[r²SCAN with HSE06's shift] amorphous Si0.81Ca0.19OxNy (N/(N+O) = 0.73) (remark: a learned potential made the glass): calculated optical band gap (Tauc) = 4.66 eV, refractive index n at λ = 633 nm = 1.932
[r²SCAN with HSE06's shift] amorphous Hf0.5La0.39Si0.11OxNy (N/(N+O) = 0.26) (remark: a learned potential made the glass): calculated optical band gap (Tauc) = 4.02 eV, refractive index n at λ = 633 nm = 2.182
[r²SCAN with HSE06's shift] amorphous Al0.59Zr0.26Hf0.1Y0.05OxNy (N/(N+O) = 0.46) (remark: a learned potential made the glass): calculated optical band gap (Tauc) = 3.64 eV, refractive index n at λ = 633 nm = 2.191
[r²SCAN with HSE06's shift] amorphous La51Nb49 oxide (remark: a learned potential made the glass): calculated optical band gap (Tauc) = 4.62 eV, refractive index n at λ = 633 nm = 2.106
[r²SCAN with HSE06's shift] amorphous Ge36Te35Se29 (remark: a learned potential made the glass; this method failed a lab check: Tauc gap, between like materials): calculated optical band gap (Tauc) = 0.778 eV
[r²SCAN with HSE06's shift] amorphous Zr0.54Ti0.35La0.11O1.945 (remark: a learned potential made the glass): calculated optical band gap (Tauc) = 4.34 eV, refractive index n at λ = 633 nm = 2.225
[r²SCAN with HSE06's shift] amorphous Ge17S15Sn15Te53 (remark: a learned potential made the glass; this method failed a lab check: Tauc gap, between like materials): calculated optical band gap (Tauc) = 0.536 eV
[r²SCAN with HSE06's shift] amorphous Hf74Ta14Si12 oxide (remark: a learned potential made the glass): calculated optical band gap (Tauc) = 4.95 eV, refractive index n at λ = 633 nm = 2.042